{"compound": "cleavage of the Y–O bond by aqueous OH⁻ in the YCl₂(H₂O)-OY(OH)₂(H₂O) cluster model of Y₂O₃", "system": "3 extra explicit H2O, [etchant] = 1 M, hydrolysis pathway", "method": "ωB97M-V/SMD//B3LYP-D4", "remark": "this method missed its lab check; includes the metal's uptake of water; the metal may hold too few waters; forms with a further bridge, which can be much lower, were left out", "electronic energy of the transition state relative to the separated reactants (Y-O breaks) [kJ/mol]": -147.4, "electronic energy of the product complex relative to the separated reactants [kJ/mol]": -157.7}
{"compound": "CH₂CCH on the (101) face of Al/Cu-terminated θ-CuAl₂", "method": "rev-vdW-DF2", "shortest bond from adsorbate C to surface Al [Å]": 2.01, "shortest bond from adsorbate C to surface Cu [Å]": 2.13, "C-H bond length within the adsorbate [Å]": 1.10, "longest C-C bond length within the adsorbate [Å]": 1.49}
{"compound": "α-cristobalite SiO₂(101) with 4.9 Q³ silanols/nm²", "system": "C atom (in C2H6O2Sb; bonded to 2 H, O and C) of the adsorbed product of the step O-Sb(OEt)2* + H2O → O-Sb(OH)(OEt)* + EtOH (earlier: Sb(OEt)3 binds at O-H and loses OEt as EtOH), adsorbate coverage of 0.61 per nm²", "method": "r²SCAN ΔSCF on r²SCAN+rVV10 geometries", "remark": "not checked against measurements; the product may have lower forms", "initial-state part of the C 1s shift (relative to C bonded to 2 H, O and C in gaseous Sb(OEt)3) [eV]": 0.96}
{"compound": "H-transfer step AlH₃(N(CH₃)₃)* → AlH₂(N(CH₃)₃)* + H* on Ru(0001) carrying 11.8 preadsorbed F per nm²", "system": "1.02 nm² of surface per periodic cell", "method": "rev-vdW-DF2", "remark": "this method missed its lab check on clean surfaces' barriers; the saddle has no imaginary mode on a rigid slab; any barrier to entering the layer is left out; the saddle is mainly another motion than the bond's breaking", "energy of the transition state relative to the gas-phase reactant [eV]": -4.33}
{"compound": "Br-Si(100)(2×1) with one Si-Br bond on each dimer atom", "system": "one impact of a neutral 25 eV He atom, normal incidence, aim point 0.1 Å from the highest-lying Si, line–atom distances 0.77 Å (Br, 2.1 Å above top) and 0.10 Å (Si, at top), 0 K slab, depth = distance below the highest host atom, negative when above", "method": "r²SCAN molecular dynamics", "remark": "one trajectory, not a mean", "gain in potential energy (at 11.2 fs) [eV]": 3.50, "gain in potential energy (at 13.3 fs) [eV]": 4.53, "gain in potential energy (at 35.7 fs) [eV]": 4.33, "gain in potential energy (at 57.4 fs) [eV]": 4.49, "gain in potential energy (at 82.3 fs) [eV]": 5.41, "gain in potential energy (at 103.3 fs) [eV]": 4.20}
{"compound": "amorphous Ga-Zn-O with Ga:Zn = 2:1", "system": "Ga atom (neighbours O at 1.83, 1.83, 1.85 and 1.88 Å; nearest metal Ga at 2.88 Å; 1.93 Å from the defect) at an O vacancy (charge +2; the missing O was bonded to 2 Ga and 1 Zn; nearest metals Ga at 1.9 Å, Ga at 2.2 Å, Zn at 2.5 Å, Ga at 3.4 Å and Ga at 3.5 Å)", "method": "HSE06 on r²SCAN geometries", "remark": "such values missed their lab check; a learned potential made the glass; the sign means little, as η is near 1", "quadrupole coupling C_Q of ⁷¹Ga [MHz]": -24.1, "field-gradient asymmetry η": 0.88}
{"compound": "hydroxylated monoclinic HfO2(-111), with 2.3 terminal OH and 2.3 bridging OH per nm²", "system": "band of the Hf-O stretch of OH bonded to Hf (one mode per cell) at the reacting site after the step O-H* + O-Hf(OH)3* → (O)2Hf(OH)2* + H2O (earlier: HfCl4 binds at O-H and loses Cl as HCl, then H2O replaces the grafted group's Cl with OH, releasing HCl (three times)), 1.3 nm² cell", "method": "PBEsol", "remark": "not checked against measurements; the product may have lower forms", "infrared intensity (per cell, field normal to the surface) [km/mol]": 92}
{"compound": "RhAl (CsCl prototype), Σ3 (111)[11̄0] symmetric tilt grain boundary, Sn on Al site", "system": "substitutional at the most compressed Al site, one solute per 0.61 nm²", "method": "r2SCAN", "remark": "not checked against measurements", "segregation energy from a substitutional site in bulk RhAl (negative if bound) [eV]": -0.31}
{"compound": "(0001)-oriented α-Al₂O₃ with its surface hydroxylated to 15.3 bridging OH per nm²", "system": "Ta atom (bonded to 4 N, and to O of the surface) of intact adsorbed Ta(NtBu)(NMe2)3, adsorbate coverage of 0.73 per nm²", "method": "r²SCAN ΔSCF on r²SCAN+rVV10 geometries", "remark": "its lab check passed, but had no case like this; its calibration, in a metal, may not carry over; less sure for a transition metal in a compound", "core-level Ta 4f7/2 binding energy (from the vacuum level of the adsorbate-free surface, calibrated to one measured line) [eV]": 28.52}
{"compound": "wurtzite AlN", "space_group": "P6₃mc", "system": "Mn substitutional on Al (Mn_Al), M_tot = 4 μ_B at q = 0, M_tot = 5 μ_B at q = -1", "experimental value": "AlN (P63mc): defect level above the valence band 2.6 eV (for Mn, deep acceptor, photoionization absorption bands)", "method": "HISS", "remark": "this method missed its lab check", "transition level above valence band (0/-1) [eV]": 2.49, "transition level below conduction band (0/-1) [eV]": 4.13}
{"compound": "m-HfO₂(001) on a-SiO₂", "system": "O atom (bonded to 1 Si at 1.59 Å and 1 Hf at 1.98 Å with an angle of 144°; 4.5 Å from the defect's centre; 1.3 Å into the amorphous SiO2 from the interface) at an O vacancy (charge 0; 0.6 Å into the amorphous SiO2 from the interface) in a stack", "method": "r²SCAN ΔSCF on HSE06 geometries", "remark": "atoms' shifts narrowly missed their lab check; one small model of the interface; includes this model's interface dipole", "core-level O 1s binding-energy shift (relative to the mean line inside the monoclinic HfO2 without the defect) [eV]": -0.07}
{"compound": "pristine Ir(111)", "system": "band of the skeletal bend at N bonded to two C, Ir and Ti (mixed with the skeletal bend at Ti bonded to three Ir and three N; the lower in wavenumber of 2 such; 2 modes per cell) at the reacting site after the step Ti(NMe2)4 → Ti(NMe2)3* + NMe2*, cell covering 1.0 square nanometres", "method": "rev-vdW-DF2", "remark": "such values missed their lab check in r2SCAN+rVV10; the product may have lower forms", "harmonic wavenumber (intensity-weighted mean) [cm-1]": 455}